MgP2SnS6, isolated sheet / DFT-PBE / E_vac − E_VBM 5.8 eV
Bi3SbTe6, isolated sheet / DFT-PBEsol / E_vac − E_VBM 5.2 eV